Relaxed structures from a DFT study of a Ge dangling bond (backed by two Ge and one O) near the interface of HfO2 on Ge(001)

They can include metastable forms and reference structures, such as a clean host or a free molecule. Learned potentials proposed many of the starting structures, and made any amorphous part.

A reaction's end (FGe88H4Hf37O86, net moment 1 μB), relaxed in r2SCAN:
216
Lattice="11.3521 0 0 0 11.3521 0 -0.0988 -0.4446 27.7928" pbc="T T T"
Ge 2.767 0.208 0.425
H 0.079 0.546 0.44
Ge 0.314 2.118 0.354
Ge 8.111 5.475 0.531
Ge 5.816 7.92 0.498
Ge 10.952 8.893 0.58
Ge 5.083 3.245 0.694
Ge 3.192 4.912 0.668
Ge 8.653 0.033 0.774
Ge 9.772 6.968 1.67
Ge 6.983 9.801 1.724
Ge 1.31 3.912 1.859
Ge 4.069 6.901 1.883
Ge 1.298 10.133 1.863
Ge 4.193 1.398 1.981
Ge 9.879 1.628 2.136
Ge 6.849 4.142 2.097
Ge 11.232 5.526 3.122
Ge 8.431 8.433 3.22
Ge 2.676 8.493 3.18
Ge 5.594 11.209 3.243
Ge 11.235 0.033 3.442
Ge 2.706 2.681 3.443
Ge 5.527 5.673 3.445
Ge 8.294 2.802 3.503
Ge 1.286 6.993 4.581
Ge 9.819 4.261 4.744
Ge 4.138 9.848 4.682
Ge 9.826 9.843 4.707
Ge 6.935 1.268 4.775
Ge 4.134 4.164 4.779
Ge 7.018 7.087 4.751
Ge 1.334 1.337 4.898
Ge 8.422 -0.09 6.147
Ge 2.706 5.633 6.096
Ge 11.258 8.403 6.08
Ge 2.787 -0.099 6.213
Ge 5.558 2.741 6.175
Ge 11.248 2.831 6.191
Ge 8.433 5.682 6.183
Ge 5.584 8.491 6.152
Ge 7.012 4.191 7.535
Ge 4.147 7.03 7.516
Ge 1.327 9.803 7.531
Ge 4.192 1.353 7.628
Ge 9.83 1.359 7.553
Ge 1.341 4.251 7.581
Ge 9.868 7.069 7.601
Ge 7.026 9.886 7.585
Ge 11.273 -0.088 8.937
Ge 5.575 5.618 8.942
Ge 5.65 -0.046 9.025
Ge 2.772 2.823 8.996
Ge 8.45 2.815 8.978
Ge 11.291 5.656 9.02
Ge 2.742 8.422 8.98
Ge 8.471 8.514 9.025
Ge 1.343 1.347 10.307
Ge 7.018 7.045 10.32
Ge 4.199 9.841 10.334
Ge 7.087 1.392 10.413
Ge 4.189 4.245 10.437
Ge 9.908 4.198 10.398
Ge 1.333 7.067 10.468
Ge 9.912 9.916 10.483
Ge 2.784 -0.052 11.699
Ge 8.484 5.702 11.74
Ge -0.015 2.725 11.795
Ge 5.648 2.799 11.809
Ge 5.592 8.425 11.768
Ge 8.563 0.071 11.898
Ge 2.712 5.621 11.89
Ge -0.012 8.518 11.973
Ge 4.134 1.385 13.109
Ge 7.235 4.132 13.119
Ge 7.018 9.963 13.066
Ge 1.292 4.169 13.271
Ge 4.158 7.038 13.253
Ge 9.884 7.034 13.313
Ge 1.496 9.995 13.304
Ge 10.047 1.403 13.423
Ge 5.867 5.694 14.314
Ge 5.491 -0.1 14.441
Ge 10.801 5.143 14.527
Ge 8.195 8.409 14.508
Ge 2.675 2.632 14.629
Ge 9.089 3.355 14.581
O 6.784 7.259 14.699
Ge 3.185 8.821 14.659
Ge 0.389 0.213 14.897
O 4.383 10.082 15.26
H 6.289 0.603 15.548
O 1.61 1.436 15.562
O 3.847 3.223 15.726
H 11.264 5.408 15.948
O 5.861 5.278 16.03
O 2.567 8.533 16.238
O 8.08 8.86 16.223
O 8.668 3.072 16.263
O 3.045 5.779 16.273
O 11.039 10.808 16.273
O 8.498 5.98 16.667
Hf 6.641 7.162 16.86
O 0.003 7.957 17.061
O 5.006 8.12 17.182
O 4.347 0.659 17.431
Hf 4.069 4.488 17.377
Hf 1.884 6.944 17.427
O 8.121 0.599 17.534
O 5.811 3.09 17.505
Hf 7.527 4.222 17.49
Hf 4.125 9.866 17.632
O 2.154 10.659 17.59
O 2.341 3.32 17.907
O 0.322 5.661 17.87
Hf 2.426 1.269 17.977
Hf 0.336 9.761 17.998
O 6.188 10.369 18.05
Hf 6.249 1.194 18.053
Hf 8.178 9.911 18.095
Hf 9.892 6.761 18.2
O 5.9 5.683 18.359
O 7.69 7.784 18.508
Hf 9.756 1.589 18.623
O 0.506 1.274 18.666
O 9.953 10.891 18.69
O 2.888 5.651 18.812
O 10.506 3.534 18.919
O 1.968 8.37 18.89
O 8.049 2.779 18.983
O 8.372 5.312 18.966
O 9.988 8.626 19.047
Hf 1.021 4.24 19.17
O 4.11 9.915 19.641
O 2.871 1.073 19.919
O 4.26 3.692 19.937
Hf 6.851 6.502 19.939
O 5.828 0.939 19.956
O 0.632 10.271 20.044
O 10.313 6.138 20.1
O 7.894 10.217 20.117
Hf 9.185 4.137 20.464
O 6.043 8.21 20.538
O 10.07 1.485 20.66
Hf 9.827 9.955 20.725
O 1.224 2.901 20.754
Hf 3.458 5.405 20.807
Hf 2.487 9.121 20.753
Hf 5.9 10.279 20.792
Hf 0.916 0.895 20.9
O 1.357 5.407 20.897
Hf 4.473 2.055 21.006
O 7.936 5.529 21.332
O 3.391 7.361 21.271
O 5.426 5.781 21.429
O 9.451 8.342 21.84
O 10.543 4.357 21.938
O 8.158 3.106 22.001
Hf 10.972 6.607 21.95
O 0.851 8.299 22.027
O 4.177 9.551 22.082
O 1.968 10.826 22.08
O 10.77 -0.354 22.253
O 5.378 0.351 22.353
Hf 5.161 7.758 22.391
O 8.117 0.282 22.491
O 3.161 1.768 22.487
O 3.086 4.421 22.545
O 5.378 3.135 22.605
Hf 1.049 3.894 22.555
Hf 9.483 1.661 22.733
Hf 6.83 4.524 22.713
O 6.731 9.279 22.717
O 0.342 1.918 23.126
O 6.772 6.73 23.347
Hf 3.612 -0.135 23.372
Hf 0.601 9.779 23.43
O 0.821 5.777 23.485
O 9.587 6.407 23.456
Hf 8.375 8.148 23.664
Hf 6.769 -0.202 23.929
Hf 3.831 3.231 24.013
O 4.62 7.478 24.305
O 10.294 8.999 24.35
O 2.443 9.717 24.283
O 9.521 3.309 24.423
O 1.759 3.603 24.591
O 7.324 4.621 24.643
O 9.445 0.805 24.668
O 4.961 10.425 24.701
O 3.061 1.35 24.879
O 4.776 4.728 24.922
O 7.988 9.819 24.95
O 6.881 1.571 24.956
O 0.354 -0.267 25.116
Hf 1.067 1.653 25.138
Hf 9.308 5.313 25.096
Hf 6.062 6.281 25.28
Hf 1.439 5.66 25.442
O 8.108 6.979 25.49
Hf 3.671 8.792 25.588
Hf 9.778 10.459 25.665
Hf 8.508 2.247 25.797
O 2.332 7.354 25.809
O 10.98 5.609 26.136
O 10.978 2.208 26.566
O 5.279 7.814 26.637
F 0.103 8.347 26.741
O 2.502 4.684 26.867
O 8.544 0.485 27.035
O 8.566 4.065 26.954
H 5.485 2.375 27.098
O 3.444 9.932 27.246
O 1.879 1.148 27.335
O 6.644 6.009 27.622
O 9.639 9.671 27.743

A reaction's end (FGe88H4Hf37O86, net moment 1 μB), relaxed in r2SCAN:
216
Lattice="11.3521 0 0 0 11.3521 0 -0.0988 -0.4446 27.7928" pbc="T T T"
Ge 0.464 2.507 0.524
Ge 5.857 7.988 0.525
Ge 2.652 0.055 0.615
Ge 8.636 0.182 0.63
Ge 8.097 5.52 0.554
Ge 10.747 8.966 0.56
Ge 5.121 3.224 0.709
Ge 3.332 5.005 0.706
Ge 9.823 6.955 1.7
Ge 7.106 9.828 1.715
Ge 1.28 9.87 1.917
Ge 4.196 1.359 1.97
Ge 10.082 1.48 2.038
Ge 1.532 4.09 2.049
Ge 4.209 6.915 1.972
Ge 6.927 4.095 2.094
Ge 11.261 5.528 3.211
Ge 8.494 8.407 3.239
Ge 5.657 11.198 3.221
Ge 2.751 8.414 3.271
Ge 8.515 2.778 3.411
Ge 2.822 2.658 3.518
Ge 5.638 5.615 3.497
Ge -0.003 11.272 3.457
Ge 7.078 1.251 4.702
Ge 1.341 6.952 4.665
Ge 4.226 9.822 4.705
Ge 9.875 9.807 4.746
Ge 4.232 4.14 4.85
Ge 9.935 4.202 4.817
Ge 7.098 7.061 4.795
Ge 1.399 1.295 4.917
Ge 11.322 8.381 6.126
Ge 5.697 2.697 6.163
Ge 2.767 5.582 6.152
Ge 8.508 5.633 6.208
Ge 5.647 8.444 6.188
Ge 2.859 11.215 6.226
Ge 8.472 11.228 6.166
Ge 11.317 2.746 6.257
Ge 4.289 1.313 7.622
Ge 9.883 1.294 7.608
Ge 1.408 4.189 7.633
Ge 7.09 4.151 7.572
Ge 4.201 6.991 7.562
Ge 9.936 7.023 7.636
Ge 1.393 9.78 7.57
Ge 7.082 9.842 7.622
Ge 2.862 2.763 9.011
Ge 8.511 2.768 9.009
Ge 5.632 5.565 8.963
Ge 2.791 8.379 9.003
Ge -0.026 11.207 8.976
Ge 5.7 -0.093 9.052
Ge -0.007 5.599 9.051
Ge 8.535 8.463 9.05
Ge 1.397 1.306 10.332
Ge 7.073 6.991 10.346
Ge 7.129 1.357 10.447
Ge 9.956 4.15 10.448
Ge 4.225 9.804 10.371
Ge 4.252 4.194 10.472
Ge 1.374 7.029 10.499
Ge 9.969 9.865 10.527
Ge 2.798 -0.106 11.726
Ge 0.039 2.676 11.823
Ge 8.522 5.638 11.774
Ge 5.639 8.376 11.757
Ge 8.614 0.032 11.906
Ge 5.699 2.752 11.854
Ge 2.752 5.568 11.887
Ge 0.02 8.46 12.01
Ge 4.151 1.333 13.127
Ge 7.064 9.918 13.056
Ge 7.28 4.082 13.202
Ge 4.202 6.983 13.235
Ge 1.334 4.136 13.298
Ge 9.907 6.983 13.351
Ge 1.493 9.965 13.37
Ge 10.078 1.361 13.467
Ge 5.887 5.658 14.332
Ge 5.539 -0.147 14.417
Ge 10.842 5.096 14.548
Ge 8.207 8.365 14.507
Ge 2.695 2.581 14.631
Ge 3.223 8.769 14.603
Ge 9.151 3.3 14.656
O 6.776 7.239 14.72
Ge 0.349 0.163 14.978
O 4.457 10.002 15.244
H 6.332 0.578 15.52
O 1.592 1.414 15.599
O 3.865 3.098 15.778
H -0.052 5.356 15.97
O 5.867 5.273 16.066
O 3.077 5.67 16.226
O 2.675 8.469 16.215
O 8.055 8.826 16.221
O 8.815 3.04 16.386
O 10.975 10.849 16.423
O 8.504 5.961 16.681
Hf 6.65 7.16 16.874
O 0.144 7.872 16.947
O 4.972 7.994 17.315
O 4.336 0.665 17.372
Hf 4.119 4.417 17.363
Hf 1.96 6.866 17.374
O 2.183 10.641 17.447
O 8.188 0.571 17.48
O 5.887 3.052 17.462
Hf 7.588 4.232 17.526
Hf 4.14 9.803 17.512
Hf 2.44 1.246 17.836
O 6.169 10.345 17.804
Hf 6.244 1.13 17.947
O 2.339 3.292 17.886
O 0.358 5.658 17.926
Hf 0.444 9.639 17.965
Hf 9.93 6.819 18.119
Hf 8.233 9.928 18.069
O 6 5.62 18.407
Hf 9.731 1.63 18.541
O 7.703 7.765 18.528
O 9.924 8.836 18.548
O 0.48 1.275 18.627
O 2.944 5.619 18.776
O 1.996 8.303 18.844
O 10.524 3.573 18.918
O 8.055 2.755 19.026
O 8.496 5.288 19.011
Hf 1.05 4.2 19.152
O 9.747 -0.238 19.265
O 4.046 9.907 19.566
O 2.853 1.101 19.837
O 4.283 3.698 19.846
O 5.76 0.909 19.853
Hf 6.923 6.509 19.939
O 0.839 10.263 19.905
O 7.586 10.104 20.006
O 10.345 6.596 20.069
Hf 9.188 4.011 20.491
O 5.965 8.164 20.549
Hf 0.852 0.869 20.681
Hf 2.436 9.125 20.71
Hf 5.703 10.252 20.716
O 10.068 1.876 20.751
O 1.255 2.892 20.796
Hf 3.477 5.418 20.758
Hf 4.435 2.06 20.894
O 1.368 5.427 20.86
Hf 9.264 10.31 21.085
O 3.363 7.344 21.292
O 7.965 5.489 21.352
O 5.436 5.78 21.437
O 10.553 4.51 21.896
Hf 10.939 6.714 21.927
O 9.355 8.481 21.915
O 1.937 10.905 22.049
O 8.134 3.102 22.113
O 0.838 8.389 22.091
O 4.098 9.549 22.082
O 10.798 -0.117 22.19
O 8.206 0.179 22.271
O 5.378 0.336 22.281
Hf 5.122 7.742 22.382
O 3.23 1.783 22.503
O 5.39 3.169 22.472
Hf 1.092 3.989 22.533
O 3.129 4.414 22.493
Hf 6.776 4.571 22.69
O 6.696 9.285 22.722
Hf 9.569 1.811 22.782
Hf 3.574 -0.092 23.334
O 0.252 2.188 23.324
O 6.747 6.706 23.394
Hf 0.566 9.926 23.39
O 0.846 5.849 23.502
O 9.593 6.473 23.514
Hf 8.311 8.178 23.707
Hf 6.736 -0.156 23.838
Hf 3.922 3.188 23.965
O 4.621 7.553 24.335
O 10.226 9.176 24.337
O 2.336 9.905 24.372
O 8.804 0.885 24.53
O 9.43 3.286 24.498
O 1.918 3.708 24.587
O 7.294 4.524 24.692
O 4.951 10.454 24.652
O 6.35 1.716 24.753
O 3.041 1.389 24.919
O 4.771 4.781 24.87
O 0.089 0.046 25
O 7.842 9.816 24.961
Hf 9.22 5.309 25.077
Hf 1.101 1.814 25.183
Hf 5.991 6.329 25.331
Hf 1.601 5.72 25.389
O 8.066 6.945 25.525
Hf 9.6 10.665 25.54
Hf 7.95 2.457 25.627
Hf 3.676 8.925 25.588
O 2.315 7.469 25.717
O 11.046 5.257 26.129
H 11.118 4.332 26.509
O 0 2.691 26.699
O 5.214 7.847 26.673
F 11.241 7.996 26.788
O 8.513 4.118 26.935
O 2.527 4.86 26.948
O 8.312 0.772 26.974
H 5.522 2.41 27.086
O 3.392 9.985 27.257
O 9.764 10.022 27.503
O 1.49 0.834 27.555
O 6.611 6.039 27.626

A reaction's end (FGe88H4Hf37O86, net moment 1 μB), relaxed in r2SCAN:
216
Lattice="11.3521 0 0 0 11.3521 0 -0.0988 -0.4446 27.7928" pbc="T T T"
Ge 0.413 2.451 0.478
Ge 5.848 7.988 0.532
Ge 0.095 8.309 0.515
Ge 2.671 0.024 0.633
Ge 8.577 0.26 0.575
Ge 3.328 5.026 0.6
Ge 8.131 5.533 0.571
F 1.369 7.052 0.592
Ge 5.116 3.246 0.684
Ge 9.794 6.991 1.743
Ge 7.086 9.885 1.668
Ge 4.208 1.374 1.944
Ge 1.492 4.119 1.919
Ge 4.192 6.903 1.95
Ge 10.052 1.455 2.022
Ge 1.296 9.876 1.96
Ge 6.933 4.093 2.07
Ge 11.281 5.573 3.175
Ge 8.469 8.478 3.21
Ge 5.663 11.221 3.212
Ge 2.782 8.427 3.278
Ge 2.791 2.701 3.433
Ge 8.518 2.779 3.384
Ge 11.317 11.274 3.436
Ge 5.638 5.617 3.463
Ge 1.358 6.971 4.649
Ge 7.081 1.27 4.686
Ge 7.096 7.081 4.744
Ge 4.24 9.843 4.693
Ge 9.87 9.817 4.739
Ge 4.218 4.145 4.8
Ge 9.926 4.232 4.752
Ge 1.4 1.314 4.851
Ge 5.684 2.712 6.136
Ge 2.772 5.587 6.131
Ge 11.322 8.388 6.11
Ge 11.319 2.779 6.193
Ge 8.511 5.656 6.169
Ge 5.655 8.46 6.164
Ge 2.857 11.24 6.193
Ge 8.471 11.247 6.152
Ge 7.085 4.172 7.531
Ge 4.206 7.005 7.528
Ge 1.393 9.801 7.534
Ge 4.285 1.327 7.594
Ge 9.885 1.329 7.56
Ge 1.403 4.198 7.598
Ge 9.935 7.032 7.608
Ge 7.085 9.857 7.595
Ge -0.027 -0.117 8.946
Ge 5.635 5.582 8.945
Ge 5.699 -0.082 9.03
Ge 2.851 2.771 8.989
Ge 8.508 2.787 8.986
Ge -0.01 5.606 9.034
Ge 2.79 8.392 8.982
Ge 8.532 8.474 9.029
Ge 1.395 1.315 10.309
Ge 7.077 7.004 10.324
Ge 4.237 9.807 10.339
Ge 7.133 1.361 10.416
Ge 4.245 4.203 10.436
Ge 9.951 4.161 10.426
Ge 1.376 7.033 10.472
Ge 9.967 9.876 10.488
Ge 2.802 -0.107 11.708
Ge 0.036 2.68 11.818
Ge 5.687 2.754 11.823
Ge 8.517 5.656 11.772
Ge 5.642 8.384 11.757
Ge 8.61 0.03 11.898
Ge 2.754 5.573 11.883
Ge 0.018 8.466 11.992
Ge 4.155 1.33 13.098
Ge 7.061 9.922 13.056
Ge 7.254 4.09 13.155
Ge 4.206 6.99 13.225
Ge 1.331 4.139 13.288
Ge 9.908 6.993 13.348
Ge 1.497 9.964 13.331
Ge 10.071 1.361 13.445
Ge 5.535 -0.138 14.424
Ge 5.878 5.652 14.352
Ge 8.198 8.367 14.53
Ge 2.698 2.57 14.623
Ge 9.109 3.31 14.618
Ge 10.831 5.093 14.551
Ge 3.22 8.77 14.609
O 6.799 7.207 14.723
Ge 0.371 0.156 14.961
O 4.447 10.009 15.229
H 6.323 0.593 15.518
O 1.604 1.399 15.566
O 3.918 3.087 15.705
H 11.284 5.322 15.982
O 5.874 5.256 16.072
O 3.087 5.608 16.178
O 2.677 8.419 16.199
O 8.034 8.811 16.232
O 8.704 3.04 16.304
O 11.03 10.766 16.366
O 8.519 5.933 16.71
Hf 6.681 7.134 16.905
O 0.185 7.774 16.908
Hf 4.133 4.357 17.349
O 4.998 7.988 17.286
O 4.359 0.678 17.426
Hf 1.982 6.781 17.353
O 2.226 10.612 17.393
O 8.247 0.533 17.546
O 5.888 3.027 17.453
Hf 4.188 9.796 17.534
Hf 7.589 4.204 17.563
O 2.348 3.23 17.836
O 6.194 10.357 17.758
Hf 2.449 1.19 17.9
O 0.364 5.58 17.928
Hf 0.52 9.55 17.911
Hf 6.286 1.124 18.01
Hf 9.959 6.787 18.125
Hf 8.249 9.893 18.125
O 6.025 5.593 18.416
O 9.959 8.833 18.398
O 0.46 1.242 18.638
O 7.716 7.741 18.566
Hf 9.728 1.552 18.681
O 2.999 5.571 18.726
O 2.034 8.245 18.805
O 10.468 3.513 18.946
O 7.993 2.7 19.03
Hf 1.016 4.082 19.132
O 8.514 5.255 19.062
O 9.746 -0.31 19.414
O 4.075 9.858 19.574
O 4.278 3.624 19.811
O 0.9 10.224 19.841
O 5.764 0.852 19.898
O 2.841 1.033 19.867
Hf 6.927 6.462 19.985
O 7.552 10.077 20.036
O 10.369 6.698 20.059
Hf 9.121 3.94 20.554
O 5.965 8.109 20.59
Hf 0.829 0.777 20.727
Hf 3.478 5.357 20.715
Hf 2.438 9.064 20.699
O 9.991 1.842 20.817
O 1.203 2.797 20.783
O 1.385 5.319 20.772
Hf 5.688 10.197 20.796
Hf 4.431 2.014 20.913
Hf 9.171 10.299 21.215
O 3.349 7.28 21.27
O 7.913 5.416 21.408
O 5.412 5.726 21.462
O 10.541 4.523 21.833
Hf 10.891 6.707 21.946
O 0.85 8.336 22.05
O 9.35 8.458 21.966
O 1.936 10.845 22.047
O 4.075 9.485 22.1
O 10.793 -0.201 22.202
O 8.107 3.068 22.203
O 5.358 0.282 22.334
O 8.178 0.185 22.416
O 3.102 4.327 22.425
Hf 5.081 7.672 22.408
O 3.202 1.724 22.503
O 5.374 3.087 22.453
Hf 1.067 3.96 22.493
O 6.682 9.255 22.739
Hf 6.713 4.515 22.795
Hf 9.534 1.801 22.895
O 0.228 2.141 23.271
Hf 3.558 -0.133 23.368
O 0.853 5.821 23.439
O 6.727 6.686 23.416
Hf 0.584 9.842 23.384
O 9.55 6.424 23.502
Hf 8.29 8.106 23.749
Hf 6.692 -0.198 23.934
Hf 3.87 3.155 23.935
O 4.569 7.484 24.36
O 10.306 9.031 24.395
O 2.348 9.833 24.357
O 9.476 3.29 24.52
O 1.864 3.674 24.538
O 4.891 4.748 24.612
O 8.899 0.882 24.714
O 4.926 10.409 24.701
O 6.391 1.686 24.763
O 7.317 4.493 24.778
O 0.16 -0.036 24.941
O 3.021 1.356 24.921
O 7.882 9.789 24.964
Hf 1.059 1.788 25.139
Hf 9.33 5.291 25.15
Hf 6.022 6.28 25.342
Hf 1.489 5.705 25.397
O 8.059 6.932 25.536
Hf 9.687 10.555 25.529
Hf 3.621 8.837 25.612
Hf 7.954 2.474 25.695
O 2.159 7.499 25.751
O 11.035 5.645 26.097
O -0.095 2.498 26.643
O 2.781 4.796 26.74
O 5.189 7.788 26.679
H 11.222 8.18 26.833
O 8.582 4.165 26.972
H 5.487 2.441 27.054
O 7.978 1.082 27.233
O 3.379 9.914 27.289
O 9.66 10.178 27.46
O 1.506 0.791 27.604
O 6.635 6.047 27.663
